Simulation summary

HfZr14Ta (#38) / DFT (r2SCAN) / electrons per atom (filled shells, Hf 5d) 2.9 / band centre from the Fermi level (filled shells, Hf 5d) -1.46 eV / electrons per atom (filled shells, Zr 4d) 3.1 / band centre from the Fermi level (filled shells, Zr 4d) -1.43 eV / electrons per atom (filled shells, Ta 5d) 4.1 / band centre from the Fermi level (filled shells, Ta 5d) -1.55 eV
La4Ag3O4S4 (#121) / DFT (r2SCAN) / interband ε2 (0.5 eV) 6.7 / interband ε2 (0.75 eV) 1.8 / interband ε2 (1 eV) 2.3 / interband ε2 (1.25 eV) 1.1 / interband ε2 (1.5 eV) 0.58 / interband ε2 (2 eV) 0.58